Calculated properties

Q: What does AM05 give for Pd4SiGe3 [No. 6] (remark: doubtful: it includes the strain energy of another functional's geometry)?
A: The mixing energy relative to PdSi and PdGe in the Pnma structure is 4.363 meV atom⁻¹.

Task: estimate the GGA-PBE result for Pd2SiGe [No. 26] (remark: doubtful: it includes the strain energy of another functional's geometry).
Answer: mixing energy relative to PdSi and PdGe in the Pnma structure 16.38 meV atom⁻¹

Task: estimate the GGA-PBE result for Pd4Si3Ge [Pm] (remark: doubtful: it includes the strain energy of another functional's geometry).
Answer: mixing energy relative to PdSi and PdGe in the Pnma structure 6.096 meV atom⁻¹